Simulation summary

orthorhombic In2O12W3, (010) facet, terminated by 4 O over W and 2 W, from the bulk band edges
functional: HSE06
CBM depth below vacuum: 5.0 eV

BiCuF2S (Cmcm, orthorhombic), (100) facet, terminated by BiCuF2S over BiCuF2S, from the bulk band edges
functional: r2SCAN
CBM depth below vacuum: 3.8 eV